With DD-PBE0, we obtain for N on O's site in amorphous InGaZnO4 (at an O site originally bonded to Ga at 1.89 Å, Zn at 1.95 Å, In at 2.12 Å) (remark: a learned potential made the glass; not checked against measurements, and a related check on crystals missed; one site in one model; includes a lasting rearrangement of the glass) a trap depth E_c − E_t (+1/−1) of 1.33 eV and a trap level E_t − E_v (+1/−1) of 2.01 eV.